First-principles data

Q: What does PBEsol give for a (221) slab of cubic W$_3$Re in Fm$\bar{3}$m?
A: The E$_{surf}$ is 3.69 J/m².

Q: What does r2SCAN+rVV10 give for a (121) slab of orthorhombic KCaCl$_3$?
A: The E$_{surf}$ is 0.41 J/m².

Task: estimate the r²SCAN result for a (011) slab of orthorhombic Zr$_3$GaN in Cmcm.
Answer: E$_{surf}$ 1.93 J/m²

Q: What does r²SCAN give for the (12-1) surface of Mg7Zn16BeS24 in Pm?
A: The E$_{surf}$ is 0.54 J/m².

Q: What does r2SCAN+rVV10 give for a (320) slab of triclinic CdZn$_3$Ge$_4$N$_8$ in P1 (remark: may be polar)?
A: The E$_{surf}$ is 2.09 J/m².

Task: estimate the r²SCAN result for a (211) slab of cubic Au$_2$S in Pn$\bar{3}$m.
Answer: E$_{surf}$ 0.55 J/m²

Q: What does r²SCAN give for a (20$\bar{1}$) slab of monoclinic Ti$_8$C$_4$N$_3$ in C2/m?
A: The E$_{surf}$ is 1.77 J/m².

Q: What does r²SCAN give for a (111) slab of cubic LiCa$_4$B$_3$N$_6$ in Im$\bar{3}$m (remark: perhaps lowered by a distortion)?
A: The E$_{surf}$ is 1.41 J/m².